Calculated properties

At the MEAM (force field) level, the rhombohedral Pd5Ni (10-10) surface (R32) (slab thickness = 4.0 Å) shows a surface energy of 1.59 J/m2. At the PET-OMat-S (machine-learned potential) level, the rhombohedral Au2Sn3 (11-20) surface (R-3c) (slab thickness = 10.9 Å) shows a surface energy of 0.54 J/m2. At the GGA-PBEsol level, the (100) surface of Fr2MgF4 (I4/mmm) (4.2 Å film) shows a surface energy of 0.28 J/m2. According to PET-OMat-S (machine-learned potential), the tetragonal SmB2C2 (101) surface (P4/mbm) (slab thickness = 6.1 Å) has a surface energy of 1.81 J/m2. According to HSE, the hexagonal YTlSSe (11-20) surface (P6_3mc) (slab thickness = 8.0 Å) has a surface energy of 0.54 J/m2. According to MS-PBEl, the tetragonal NbAu4 (110) surface (I4/m) (slab thickness = 13.5 Å) (remark: doubtful: it includes the strain energy of another functional's geometry) has a surface energy of 1.13 J/m2. According to r2SCAN+D3(BJ)-ATM, the monoclinic CuCdAlS3 (010) surface (Cm) (slab thickness = 3.8 Å) (remark: doubtful: it includes the strain energy of another functional's geometry) has a surface energy of 0.54 J/m2. According to HISS, the monoclinic Y2Ni2Cu3 (100) surface (C2/m) (slab thickness = 8.8 Å) (remark: doubtful: it includes the strain energy of another functional's geometry) has a surface energy of 1.10 J/m2. According to HSE12s, the monoclinic Sr3In2As4 (110) surface (C2/m) (slab thickness = 12.1 Å) (remark: doubtful: it includes the strain energy of another functional's geometry) has a surface energy of 0.55 J/m2. At the GGA-PBEsol level, the (11-20) surface of AuCu5Sn6 (P-31m) (10.8 Å film) shows a surface energy of 0.91 J/m2. At the GGA-PBEsol level, the (10-10) surface of Hf6NO (R-3) (8.0 Å film) shows a surface energy of 2.32 J/m2. According to PET-OMAD-S (machine-learned potential), the orthorhombic Cu2SiS3 (110) surface (Cmc2_1) (slab thickness = 16.3 Å) has a surface energy of 0.39 J/m2.